formula  space group  case  functional  remark  result
gas-phase negative ion formation via e⁻ + CCl₂BrI → CCl₂Br⁻ + I  -  -  ωB97M-V//ωB97X-D3(BJ)  not checked against measurements  thermochemical threshold energy at 0 K -0.53 eV
one Ta atom on free-standing monolayer h-BN with a six-atom hole (one ring) whose 6 rim atoms each carry one H  -  where it lands, in a periodic sheet of 72 atoms  r2SCAN+rVV10  -  highest filled level relative to the vacuum (on the atom's side) -3.90 eV; lowest empty level relative to the vacuum (on the atom's side) -2.53 eV
Al3Sc  Pm-3m  antisite disorder, long-range order parameter 0.49, where 1 is ordered and 0 random  r2SCAN on PBEsol geometries  -  density of states at the Fermi level 0.51 states/(eV atom); energy above the perfect crystal 0.235 eV/atom
*CH₃C → *CH₂C + *H on t-MoSi₂(112) (tetragonal phase, Si-terminated)  -  -  RPBE//rev-vdW-DF2  -  activation barrier from the adsorbed reactant 1.36 eV
graphene with an adsorbed Mo_6 cluster  -  putative global minimum, unreacted with the surface  DFT (PBEsol)  the same calculation in r2SCAN+rVV10 missed its lab check; the program warned about an electronic state  energy to detach one atom as an isolated adatom 5.06 eV
gas-phase dissociation SnCl2(SMe2)⁺ → SnCl2 + Me2S⁺  -  -  ωB97M-V//ωB97X-D3(BJ)  not checked against measurements  dissociation energy at 0 K 0.93 eV
otherwise H-passivated Si(001)-2×1 surface  -  reaction SiCl4(g) → SiCl3* + Cl* (dissociative adsorption) at the two atoms of one dimer (bare Ge and bare Ge), lateral cell area of 2.36 nm²  r2SCAN+rVV10  -  Si-Ge distance at the transition state (a bond that the reaction forms) 2.74 Å; Cl-Ge distance at the transition state (a bond that the reaction forms) 3.60 Å; Si-Cl distance at the transition state (a bond that the reaction breaks) 2.09 Å; lower bound on the transition state's imaginary frequency 39 cm-1
elemental silver  Fm3̄m  substitutional Fe  RPBE  a doubtful electronic state  local moment on the solute 3.1 μB; change in the total moment from the defect 3.1 μB
antipolar Pbca polymorph of Hf₀.₅Zr₀.₅O₂ containing 6.25% niobium in its cation sublattice and 3.12% nitrogen in its anion sublattice  -  stress-free, Hf₁₅Zr₁₅Nb₂O₆₂N₂ SQS supercell, one configuration  r2SCAN meta-GGA  not checked against measurements  shortest edge of the pseudocubic cell 5.018 Å; middle edge of the pseudocubic cell 5.077 Å; longest edge of the pseudocubic cell 5.242 Å
orthorhombic Pca2_1 Hf₀.₅Zr₀.₅O₂ with Ga and Sc on 6.25% and 6.25% of the cation sites and compensating V_O on 3.12% of the O sites  -  zero stress, one Hf₁₄Zr₁₄Ga₂Sc₂O₆₂ SQS supercell, coherent switching, oxygen moving across the cation planes, Pbcm pathway  HSE06 on r2SCAN+rVV10 geometries  a more distorted form of the stress-free polar phase is lower; includes an atom's hop to another site  calculated band gap (at the transition state) 5.09 eV
stepped Cu(100) surface with a single Ir adatom at a close-packed step  -  -  transition-state theory on r2SCAN+rVV10  this method missed its lab check on barriers; the adatom is metastable, as it's lower once it enters or rearranges the surface  rate per path of hopping along the step's foot (25 °C) 170 s⁻¹; rate per path of hopping along the step's foot (100 °C) 19000 s⁻¹; rate per path of hopping along the step's foot (250 °C) 4.3e+06 s⁻¹; rate per path of hopping along the step's foot (400 °C) 8.5e+07 s⁻¹
a-SiO₂ slab with 4.1 surface OH per nm²  -  reaction O-H* + PCl3 → O-PCl2* + HCl, slab cell with a surface area of 1.45 nm²  rev-vdW-DF2//r2SCAN+rVV10  r2SCAN+rVV10 missed its lab check on barriers; one patch of a glass that a learned potential made; the slab has a lower form  activation barrier (from the adsorbed state) 1.31 eV; transition-state energy (relative to the separated reactants) 0.73 eV
oxygen vacancy in amorphous Ga–Zn–O (Ga:Zn = 1:1)  -  number of atoms: 162, sample index: 3  r2SCAN meta-GGA  a learned potential made the glass; not checked against measurements  mean energy over all O sites, relative to the most stable form found (charge +2, each only locally relaxed) 1.89 eV; standard deviation of the energy over all O sites (charge +2, each only locally relaxed) 0.77 eV
one Li atom on free-standing monolayer 1H-MoS2 with two S vacancies, one in each face and as close as they can be, at 4% biaxial tension  -  -  HSE06+rVV10 on r2SCAN+rVV10 geometries  the same calculation in r2SCAN+rVV10 missed its lab check  binding energy (at its deepest site, against the free atom, positive if bound) 3.16 eV; energy relative to the free atom (at the transition state for passing through) -1.40 eV; energy relative to an adatom on the pristine sheet (at its deepest site) -0.53 eV; energy relative to an adatom on the pristine sheet (at the transition state for passing through) 1.23 eV
hydrogen interstitial close to the amorphous HfO₂/amorphous Al₂O₃ interface  -  0.8 Å from interface 2 in a-Al₂O₃, bonded to 1 O for q = +1 and to 2 Hf for q = -1  HSE06 hybrid DFT  one site in one model; a metastable level; the H stays a proton, with its electrons on the stack's own atoms; a charge may be bound only by the small cell; its depth differs with its charge; this method missed its lab check  transition level above valence band of amorphous HfO2 (+1/0) 4.95 eV; transition level below conduction band of amorphous HfO2 (+1/0) 0.60 eV; transition level above valence band of amorphous Al2O3 (+1/0) 4.74 eV; transition level below conduction band of amorphous Al2O3 (+1/0) 0.70 eV
bare RuAl(110) surface  -  O atom (bonded to N) of intact adsorbed NO, areal coverage of 1.00 per square nanometer  r2SCAN ΔSCF on r2SCAN+rVV10 geometries  its lab check passed, but had no case like this; at best metastable, as a reacted form is lower  core-level O 1s binding energy (from the Fermi level, calibrated to one measured line) 532.21 eV
the aqueous oxidation of the Si-H bond of Si(OSiH3)2(SiH3)-H (a cluster model of silicon's native oxide) by H2O2  -  3 further explicit waters, etchant at 1 mol/L, multistep oxidation  PBE0-D3(BJ)/SMD//B3LYP-D4  this method missed its lab check  Gibbs energy barrier at 25 °C (largest rise from the reactants or any minimum reached first) 93.6 kJ/mol; log10 of the Eyring rate per bond in s⁻¹ (25 °C, 1 mol/L of etchant) -3.6
c-boron nitride  -  P-for-B substitution, +1 charge state with 1 unpaired e⁻  HSE06 hybrid DFT  -  on-site force constant of P (softest direction) 33.4 eV/Å²; on-site force constant of P (intermediate direction) 56.7 eV/Å²; on-site force constant of P (stiffest direction) 56.7 eV/Å²
Ti2CN  I41/amd  Si on Ti's site, an ordered alloy  optB86b-vdW on r2SCAN geometries  not checked against measurements  solution energy (against bulk Si and bulk Ti) 3.87 eV
amorphous oxide with a metal composition of In:Ga:Zn = 1:1:4  -  O atom (neighbours Ga at 1.82 Å (which has 4 O), Zn at 1.92 Å (4 O), In at 2.19 Å (6 O)), pristine structure from quench run 2  LAK ΔSCF on r2SCAN geometries  not checked against measurements; a learned potential made the glass  core-level O 1s binding-energy shift (relative to its element's mean in the defect-free film) 0.00 eV
the Zr vacancy on Si/Zr-terminated CuAl2-type Zr2Si(211)  -  ideal cut, lowest-energy termination  DFT (PBEsol)  the same calculation in r2SCAN missed its lab check on pure metals' adatoms; its lowest form is Si vacancy plus Si on Zr's site; a lower path may exist; this ideal face wouldn't be stable in equilibrium  migration barrier (across [-111]) 3.02 eV; activation energy of diffusion, formation plus migration (across [-111], stoichiometric crystal at 300 °C) 3.36 eV; migration barrier counted from the lowest metastable state on its path (across [-111]) 2.61 eV
shorted HfO₂-based FeCAP (Pca21 phase, (111) orientation) with CoSi₂(111) electrodes terminated by silicon  -  film thickness 6 cation planes, fluorite-structured CoSi₂ strained in-plane to match the film, atomically sharp interfaces, single-domain state, P measured from cubic fluorite  PBEsol with a finer k-mesh on r2SCAN+rVV10 geometries  the same calculation in HSE06 missed its lab check; the electrode is strained by up to 5.3%  electron barrier (interface that the polarization points away from) 1.53 eV; electron barrier (interface that the polarization points toward) 1.79 eV; hole barrier (interface that the polarization points away from) 2.85 eV; hole barrier (interface that the polarization points toward) 2.59 eV
the reaction Ir(MeCp)(chd)(g) + 12 NH3(g) → Ir(s) + 12 HCN(g) + 39/2 H2(g)  -  chd: 1,3-cyclohexadiene  rev-vdW-DF2  this method missed its lab check, putting depositions too far uphill  electronic reaction energy 24.95 eV; reaction free energy with each gas at 1 bar (200 °C) 8.49 eV; reaction free energy with each gas at 1 bar (300 °C) 6.00 eV; reaction free energy with each gas at 1 bar (400 °C) 3.45 eV
InGaZnO₄ quenched into the amorphous state at 270 K ps⁻¹  -  O atom (bonded to 1 In, 1 Ga and 1 Zn; 3.32 Å from the defect) at an O vacancy holding one H (charge +1; as H on metal; the missing O was bonded to 2 In, 1 Ga and 1 Zn; nearest metals Ga at 1.8 Å, Zn at 2.2 Å, In at 2.6 Å, In at 2.8 Å and Ga at 3.3 Å)  HSE06 on r2SCAN geometries  such values missed their lab check; a learned potential made the glass  quadrupole coupling C_Q of ¹⁷O 4.83 MHz